Computed values

r²SCAN gives 197Au Mössbauer spectroscopy of TiCu2Au in F-43m, cubic a quadrupole splitting ΔE_Q of Au of 0.00 mm/s. r²SCAN predicts that 197Au Mössbauer spectroscopy of SrLaAuIn in F-43m, cubic has a quadrupole splitting ΔE_Q of Au of 0.00 mm/s.